Calculated properties

According to DFT-r2SCAN, Pb2ZrTiO6 [Pmm2] (+0.5% biaxial strain in the (001) plane) has a volume of 13.8 Å³/atom.

According to rev-vdW-DF2, Zr3SnO8 [Amm2] has a volume of 11.6 Å³/atom.

According to DFT-PBEsol, HfWCSn [R3m] has a volume of 15.8 Å³/atom.

At the DFT (LDA) level, SrHfP2 [R-3m] (at 2 GPa) shows a volume of 20.9 Å³/atom.